Calculated properties

With RPBE, we obtain for Cu2Sb (P4/nmm) (remark: not checked against measurements) a ballistic-limit conductance per cross-sectional area, current crossing the (001) plane of 0.598 ×10¹⁵ S/m², a ballistic-limit conductance per cross-sectional area, current crossing the (100) plane of 0.677 ×10¹⁵ S/m², a ballistic-limit conductance per cross-sectional area, current crossing the (110) plane of 0.660 ×10¹⁵ S/m², a ballistic-limit conductance per cross-sectional area, current crossing the (101) plane of 0.647 ×10¹⁵ S/m², a ballistic-limit conductance per cross-sectional area, current crossing the (111) plane of 0.651 ×10¹⁵ S/m² and a direction-averaged specific Sharvin conductance of 0.647 ×10¹⁵ S/m².
Calculations on Ti$_3$AlC$_2$ (P6$_3$/mmc, hexagonal) (r2SCAN structure) with HSE06 yield a ballistic-limit conductance per cross-sectional area, current crossing the (0001) plane of 0.173 ×10¹⁵ S/m², a ballistic-limit conductance per cross-sectional area, current crossing the (10$\bar{1}$0) plane of 0.452 ×10¹⁵ S/m², a ballistic-limit conductance per cross-sectional area, current crossing the (11$\bar{2}$0) plane of 0.438 ×10¹⁵ S/m² and a ballistic-limit conductance per cross-sectional area, current crossing the (10$\bar{1}$1) plane of 0.448 ×10¹⁵ S/m².